Formula  Symmetry  Theory  Energy relative to the Pc structure [meV/atom]
HfTiO4  I41/a  DFT-LDA  2.26
M-type LuTaO4  -  MACE-MPA-0 (machine-learned potential)  -10.26